ErSc$_{3}$O$_{6}$ [Pcca] / PBEsol, of the electrons alone, at long wavelengths / refr. index 2.123 / linear birefringence 0.006
AlN / hybrid DFT (HSE06) / theoretical min. direct gap 5.60 eV [measured: band gap = 6.02 eV (298 K, direct)]
YPtSi [Pnma] / r²SCAN+rVV10, for the best-conducting or the mean polarisation (remark: above a zero of ε1 at 1.73 eV that is too damped to count) / E$_{pl}$ of the lowest plasmon mode (best-conducting or average polarization) 16.47 eV
LiRuIn$_{2}$ [Fm-3m] / linear response in PBEsol / electron-phonon coupling parameter λ$_{el}$-ph 0.31
NbOI$_{3}$ [C2] / hybrid DFT (HSE06) / theoretical min. direct gap 1.46 eV
BaInAl$_{3}$ [I4mm] / DFT (r2SCAN) / photon-energy span of the hyperbolic band 0.14 eV / C*$_{ab}$ 2 / CIE 1976 lightness (L*) 83 / redness (a*) -1 / CIELAB b* -2 / smallest principal value of ħω_p 2.13 eV
LaSbTe [Pnma] / hybrid DFT (HSE06) / theoretical bandgap energy 0.0 eV
AlReO$_{5}$ [Cc] / hybrid DFT (HSE06) / theoretical bandgap energy 3.6 eV
H$_{5}$O$_{2}$F [P2$_{1}$] / DFT (r2SCAN) / magnetic moment 0.0 μB per atom
MnPt2Zn [I4/mmm] / DFT-PBE / volumetric mass density 14.46 g/cc / formation energy with respect to competing phases 6 meV atom⁻¹ / atomisation energy per atom 4.53 eV atom⁻¹ / density of states at the Fermi energy 0.20 per eV per atom
Y$_{7}$Ir$_{2}$Se$_{2}$ [Imm2] / r²SCAN+rVV10 / heat of formation -1.2 eV atom⁻¹
CsTaF6 [Pa-3] / r²SCAN, of the electrons alone, at long wavelengths / refr. index 1.435 / linear birefringence 0.000
Ba$_{2}$Nb$_{5}$O$_{9}$ [P4/mmm] / r²SCAN with the coupling to phonons / γ (r2SCAN) 6.64 mJ/(mol K²)
GaPH3I3 [R3] / r²SCAN+D4 / heat of formation -0.3 eV atom⁻¹
KBr2Cl [P21/m] / DD-RSH-CAM with spin-orbit coupling / theoretical bandgap energy 4.0 eV
NaSbO$_{3}$ [Pm-3m] / DFT (r2SCAN) / volumetric mass density 5.42 g/cc / formation energy with respect to competing phases 120 meV atom⁻¹ [measured: NaSbO3 (brizziite, R-3): density = 4.95 g/cm³ (calculated from X-ray cell)]